crystal & symmetry & method & formation energy [eV/atom] \\
\hline
magnesium cadmium beryllium telluride (MgCd$_{2}$Be$_{2}$Te$_{5}$) & I-4m2, no. 119 & r2SCAN+SOC & -0.6 \\
Zr6CuP2 & P-62m & PET-OMat-S (machine-learned potential) & -0.7 \\
strontium zinc oxide (Sr$_{4}$ZnO$_{5}$) & I4, no. 79 & HSE & -2.4 \\
Rb$_{2}$SiF$_{2}$Cl$_{4}$ & C2/m, no. 12 & BEEF-vdW & -2.2 \\
Zr2Pt2GaSb & I-42d & PET-OMat-S (machine-learned potential) & -1.0 \\
InAl2BP4 & R3m & GGA-PBEsol & -0.2 \\
tungsten chromium silicide (W$_{2}$Cr$_{3}$Si) & Amm2, no. 38 & r²SCAN & 0.1 \\
ordered Ba$_{0.25}$Ca$_{0.75}$O & P4/mmm, no. 123 & LDA & -3.1 \\